Task: estimate the rev-vdW-DF2//r²SCAN+rVV10 result for the reaction Ru(EtCp)2 → Ru(EtCp)* + EtCp* (Ru(EtCp)2 = bis(ethylcyclopentadienyl)ruthenium) at a full inhibitor layer of butanal (bound by butanal → C4H7O* + ½ H2; 4.0 per nm²) on bare W(110) (1.48 nm² cell) (remark: not checked against measurements; from a constrained structure, not a true saddle; the inhibitors move aside, over an unknown barrier).
Answer: transition-state energy (relative to the separated reactants) 5.27 eV, activation barrier (from the adsorbed state) 5.84 eV and shift of the transition-state energy by the inhibitor (inhibited less uninhibited surface, each at its best site) 8.16 eV

Q: What does ωB97M-V//r²SCAN+rVV10 give for the reaction O-H* + SiH3Cl → O-SiH3* + HCl on a-SiO₂ with a surface OH coverage of 4.1 per nm² (1.45 nm² of surface per supercell) (remark: r2SCAN+rVV10 missed its lab check on barriers; one patch of a glass that a learned potential made; the reference surface relaxed to a lower form; the slab has a lower form)?
A: The transition-state energy (relative to the separated reactants) is 0.44 eV.

Task: estimate the rev-vdW-DF2//r²SCAN+rVV10 result for the reaction O-[C4H12NSi]* + HfI4 → O-HfI3* + [C4H12NSi]I at a full inhibitor layer of bis(dimethylamino)dimethylsilane (bound by SiMe2(NMe2)2 + H* → SiC4H12N* + C2H7N; 1.7 per nm²) on a-HfO₂ with a surface OH coverage of 6.7 per nm² (1.19 nm² of surface per supercell) (remark: not checked against measurements; an unconfirmed saddle; one patch of a glass that a learned potential made).
Answer: transition-state energy (relative to the separated reactants) 1.37 eV and activation barrier (from the adsorbed state) 1.88 eV

Q: What does rev-vdW-DF2//r²SCAN+rVV10 give for the reaction N-H* + MoCl5 → N-MoCl4* + HCl on amorphous Si₃N₄ with 4.3 NH₂ and 4.3 NH per 100 Å² of surface (1.16 nm² of surface per supercell) (remark: r2SCAN+rVV10 missed its lab check on barriers; its edge-sharing tetrahedra may be unusually reactive; one patch of a glass that a learned potential made; the slab has a lower form)?
A: The transition-state energy (relative to the separated reactants) is -0.84 eV.